First-principles data

formula & space group & system & theory & remark & result \\
\hline
ZnEt2 adsorbed on Si0.5Ge0.5(100)-(2×1), with one Cl on each dimer atom & - & coverage 0.82 per nm², intact & r²SCAN+rVV10 & one random arrangement of the alloy; at best metastable, as a reacted form is lower in r2SCAN+rVV10 & shortest non-bonded adsorbate Zn to surface Cl distance 3.17 angstrom \\
neutral Al atom interacting with a neutral Tl atom in vacuum & - & lowest-lying state found, measured from the free-atom dissociation limit & scalar-relativistic LDA & not checked against measurements; lacks spin-orbit coupling, which matters here & two-body interaction energy at 1 Å separation 130.2 eV; two-body interaction energy at 1.1 Å separation 83.01 eV; two-body interaction energy at 1.2 Å separation 53.73 eV; two-body interaction energy at 1.3 Å separation 35.17 eV; two-body interaction energy at 1.4 Å separation 23.10 eV; two-body interaction energy at 1.5 Å separation 15.05 eV \\
Si₂H₆(ads) on Si-terminated WSi₂(112), tetragonal phase & - & - & rev-vdW-DF2 & - & zero-point energy change on adsorption (ΔZPE) 0.02 eV; adsorbate net charge from Bader charge analysis -0.05 e; ΔΦ_ads at an area of 1.24 nm² per adsorbate -0.02 eV; upper end of the adsorbate's harmonic vibrational spectrum 2148 1/cm \\
diamond cubic Si & Fd-3m & interstitial As, net spin 0 μB at charge +3 and 1 μB at charge +2 & r²SCAN & the same atoms are lower as another defect; it has rearranged away from the named sites; one charge is never the lowest (negative U); the carrier changes its orbital on the way; one vibration describes it poorly; from an extrapolated curve; such barriers missed their lab check, and real ones can be far lower & classical h⁺ capture barrier (CCD curve crossing, q_initial = +2) 0.11 eV \\